DFT results

* Ge vacancy near the interface of pseudomorphic Si₀.₅Ge₀.₅ on Si(001), distance into Si₀.₅Ge₀.₅ from interface 1: 3.5 Å, first coordination shell of 2 Ge and 2 Si: HSE06 (remark: one site in one model; this method missed its lab check) (-1/-2) charge transition level above the VBM of Si₀.₅Ge₀.₅ 0.42 eV, distance below the Si₀.₅Ge₀.₅ CBM of the Fermi level at which charge states -1 and -2 have equal formation energy 0.32 eV, energy of the -1/-2 charge transition level above the valence-band maximum of silicon 0.93 eV, distance of the (-1/-2) trap level below E_C of Si 0.20 eV